DFT results

With PBEsol, we obtain for the neutral point defect V_In in In3 La3 Ni1 Pt2 (No. 157) (vs. pure elements, 27 atoms/cell) an energy of formation of 1.89 eV.